HISS run on rhombohedral ZnCrF6 (R-3, no. 148) finished: largest spin moment on one atom = 1.730 μB
r2SCAN run on monoclinic Ba2V3O9 (P2_1, no. 4), under biaxial strain of +1% in the (001) plane, other dimensions fixed finished: largest spin moment on one atom = 0.770 μB, energy relative to the unstrained cell = 1.246 meV/atom, mean in-plane stress, positive in tension = 1.300 GPa
MS-B86bl run on rhombohedral TiV2MoO6 (R3, no. 146), -2.4% equibiaxial strain in (11-20) (remark: doubtful) finished: largest spin moment on one atom = 2.034 μB
PBEsol run on rhombohedral Na2RuI6 (R-3, no. 148) finished: largest spin moment on one atom = 1.347 μB
HSE06 run on MnCr2Se4 (P-1), -3% biaxial strain in the (001) plane, other dimensions held finished: largest spin moment on one atom = 4.292 μB
vdW-DF-cx run on hexagonal Mg2Mn3O8 (P6_3mc, no. 186) finished: largest spin moment on one atom = 2.737 μB
HSE06 run on trigonal Mn2OsC6As6 (P-31m, no. 162) finished: largest spin moment on one atom = 4.552 μB
r2SCAN+D3(BJ) run on tetragonal Rb2VF4 (I4/mmm, no. 139), -0.5% equibiaxial strain in (001) finished: largest spin moment on one atom = 2.394 μB, energy relative to the unstrained cell = 0.349 meV/atom, mean in-plane stress, positive in tension = -0.671 GPa